Calculated properties

## hydroxylated monoclinic ZrO2(-111) surface (4.5 bridging OH/nm²), Zr atom (in C2H6NZr; bonded to N, and to 4 O of the surface) of the adsorbed product of the step O-H* + (O)2Zr(NMe2)2* → (O)3Zr(NMe2)* + HNMe2 (earlier: Zr(NMe2)4 binds at O-H and loses NMe2 as HNMe2, then the grafted group loses NMe2 as HNMe2 to another O-H), surface concentration Γ = 0.75 nm⁻²
PBEsol ΔSCF on r2SCAN+rVV10 geometries results
remark: not checked against measurements; the product may have lower forms; less sure for a transition metal in a compound
Zr 3d5/2 core-level shift vs. Zr bonded to 4 N in gas-phase Zr(NMe2)4: -0.20 eV